formula, symmetry, case, functional, remark, result
Cd3Hg3S4Se2, "P3m1, #156", "arsenic on the selenium site (AsSe) (next to 4 Cd), 1 of 6 replaced", DFT-HSE06, doubtful, net spin moment of the cell 0.000 μB; largest spin moment on one atom 0.000 μB
TaTi2O6, "P42/mnm, #136", "fluorine on the oxygen site (FO) (site 1 of 2), 1 of 24 replaced", DFT-r2SCAN, -, density of states within about 0.4 eV of the Fermi level 0.288 states/eV per atom; spin polarisation near the Fermi level 77.99 %; net spin moment of the cell 5 μB; largest spin moment on one atom 0.602 μB